Computed values

ordered Ta$_{1.5}$Nb$_{0.5}$VN$_3$ in P$\bar{6}$
functional: PBEsol
room-temperature resistivity: 18.9 μΩ-cm

NaBaLaWO$_6$ in F$\bar{4}$3m
functional: MS1
formation energy per atom: -2.69 eV per atom

NbWS$_2$Te$_2$ in P3m1
functional: rev-vdW-DF2
lowest zone-center optical phonon frequency (negative if imaginary): 15.22 cm⁻¹

SrGa$_4$O$_7$ in C2/c
functional: MACE-MPA-0+D3(BJ) (machine-learned potential)
formation energy per atom: -2.30 eV per atom

CaPt2B2C in I4/mmm
functional: PET-OMat-S (machine-learned potential)
elastic stiffness constant C$_{44}$: 52.44 GPa
ν$_{VRH}$: 0.324
longitudinal wave velocity of the polycrystalline aggregate: 5.355 km/s
shear sound speed (polycrystalline): 2.730 km/s
Θ$_D$ (elastic): 386.8 K

Ti$_2$WPt in Fm$\bar{3}$m
functional: PBEsol
remark: without LO-TO splitting
top zone-centre optical mode: 280 cm⁻¹

Sr$_3$Sc$_2$O$_5$S in P4/mmm, (001) in-plane biaxial strain of +1.5%
functional: r²SCAN
remark: without LO-TO splitting
top zone-centre optical mode: 745 cm⁻¹

In$_2$GaTeSe$_2$ in P3m1, uniaxially strained by +1.6% along [11$\bar{2}$0]
functional: HSE06+D3(BJ)
calculated minimum direct energy gap: 0.710 eV

WPt$_2$SSe$_5$ in P3m1
functional: MS0
density of states within about 0.2 eV of the Fermi energy: 0.124 states/eV per atom

AgMn$_2$InTe$_4$ in I$\bar{4}$2m, (001) in-plane biaxial strain of -0.75%
functional: LDA
net spin moment: 0.00 μB/atom

CsRb$_2$InBr$_4$ in P2/m
functional: optB88-vdW
remark: doubtful
harmonic average of the effective mass of holes over crystal directions: 2.199 m_e

Y$_3$RhAl$_3$Sn$_2$ in P$\bar{6}$2m
functional: MACE-MPA-0 (machine-learned potential)
remark: without LO-TO splitting
top zone-centre optical mode: 308 cm⁻¹